formula; symmetry; case; theory; remark; result
ZrCuInBi (100); P4/nmm; film thickness 4.2 Å; WC; -; DOS within ~0.2 eV of EF 0.516 states/eV per atom
BiVC2; P63mc; ultrathin sheet, number of layers: 2; PBE+D3(BJ); -; "⟨dNN⟩ 2.024 Å; thickness d from the bottommost to the topmost atom 10.33 Å; mean interlayer d-spacing 6.880 Å"
Al2NP (11-20); R3m; film thickness 6.9 Å; PBE; -; ionization potential 5.26 eV
NaInSe2; R-3m; titanium-on-indium substitution (Ti(In)), doped with 25% titanium; HSEsol; -; "calculated HOMO-LUMO gap 0.706 eV; largest atomic spin magnetic moment 0.874 μ_B"
SnPtSe4; P-3m1; aluminum-on-tin substitution (Al(Sn)), 1/4 substitution; PBE; -; DOS within ~0.4 eV of EF 0.198 states/eV per atom
TiMo (100); Cmmm; film thickness 10.9 Å; LDA; -; DOS within ~0.2 eV of EF 1.261 states/eV per atom
IrCo2; Immm; -; SevenNet-l3i5 (machine-learned potential); -; lowest zone-centre optic mode frequency (negative when imaginary) 120.7 1/cm
VBGe2 (11-20); P3m1; film thickness 3.6 Å; LDA; doubtful: it includes the strain energy of another functional's geometry; E_surf 0.98 J/m^2
Cd; -; thin (111)-oriented layer, thickness ≈ 13 Å; PBE; -; vacuum work function 4.02 eV
2H-WSe2; -; sulfur-on-selenium substitution (S(Se)), 1/16 substitution; LDA; doubtful: it includes the strain energy of another functional's geometry; substitution energy E_sub -0.84 eV
ordered Ge0.5Si2.5N4; R-3m; neutral silicon-site vacancy (V(Si)) (6-fold site), pure-element reservoirs, 28-atom supercell; r²SCAN; doubtful; energy of formation 9.19 eV
Li4TaNb3O12; R3; -; MACE-MPA-0 (machine-learned potential); -; "VRH shear modulus G 56.68 GPa; Young's modulus (Voigt–Reuss–Hill average) 143.1 GPa; highest phonon frequency at q = 0 for the cell used in the calculation 867.3 1/cm; ΔE_mix vs. R3c LiNbO3 and R3c LiTaO3 -4.057 meV per atom; Poisson's ratio (Voigt–Reuss–Hill average) 0.262; longitudinal sound speed in the polycrystalline material 5.874 km/s"
LaRu2P2; I4/mmm; tellurium-on-phosphorus substitution (Te(P)), 1/10 substitution; r²SCAN; -; "unit-cell edge length a 4.050 Å; unit cell dimension c 11.13 Å; average of the 4 shortest interatomic distances from the doping site 2.612 Å; atomic volume change ΔΩ/Ω0 2.800 %"
ZrSn3O8; I-42m; -; r²SCAN; -; highest phonon frequency at q = 0 for the cell used in the calculation 737.2 1/cm
half-Heusler LiZnP (110); -; film thickness 10.2 Å; PBE+D3(BJ); -; electron affinity (EA) 2.96 eV
KH2N; P21/m; neutral hydrogen-site vacancy (V(H)), cell size N_atoms = 32; PBE; doubtful; calculated largest gap near EF 1.270 eV
A7 Sb (0001); -; film thickness 14.7 Å; PBEsol+SOC; doubtful: it includes the strain energy of another functional's geometry; E_surf 0.29 J/m^2
SnSeTe; P3m1; ultrathin sheet, 1 layer thick; LDA; -; DOS within ~0.2 eV of EF 0.430 states/eV per atom
As2SSe2; Cm; ultrathin sheet, 1 layer thick; MACE-MPA-0+D3(BJ) (machine-learned potential); -; formation energy from the elements -0.07 eV atom⁻¹
Cd2ZnSeTe2; P3m1; neutral zinc-site vacancy (V(Zn)), cell size N_atoms = 24; PBEsol; -; "calculated largest gap near EF 0.469 eV; calculated HOMO-LUMO gap 0.000 eV"
GeC3Si6; Cm; -; SevenNet-0 (machine-learned potential); -; volume 14.2 A^3/atom
rock-salt TiC; Fm-3m; nitrogen-on-carbon substitution (N(C)), 1/27 substitution; PBE; -; "unit-cell edge length a 4.331 Å; average of the 6 shortest interatomic distances from the doping site 2.163 Å; atomic volume change ΔΩ/Ω0 -0.225 %"
WSiGe; Pmmn; -; r²SCAN; -; DOS within ~0.4 eV of EF 0.164 states/eV per atom
MgCoO2; R-3m; -; PBEsol; -; "unit-cell edge length a 2.940 Å; unit cell dimension c 14.68 Å"
Ni2PAs; P-6m2; (11-20) surface, 3.5 Å film; rVV10; -; DOS within ~0.2 eV of EF 0.516 states/eV per atom
V4Co2Ni2Si3Ge; Fmm2; -; SevenNet-l3i5 (machine-learned potential); -; formation energy from the elements -0.38 eV atom⁻¹
Mg6CuSb; Amm2; neutral Cu-on-Sb antisite, 32-atom cell; LDA; -; DOS within ~0.4 eV of EF 0.364 states/eV per atom
ordered Ta0.75Nb0.25S2; P-3m1; ultrathin sheet, number of layers: 2; r2SCAN+SOC; -; vacuum work function 5.27 eV
YSi2; P6/mmm; -; PBE; -; DOS within ~0.4 eV of EF 0.522 states/eV per atom
CdO; -; thin (001)-oriented layer, ≈12 Å thick, Cd → Mg substitution at the outermost Cd sites; PBEsol; -; ionization potential 4.94 eV
Ga3AlP2As2 (010); Cm; film thickness 3.9 Å; PBEsol; -; electron affinity (EA) 3.79 eV
Mo4S5Te2Se; Pm; -; LDA; -; formation energy from the elements -0.80 eV atom⁻¹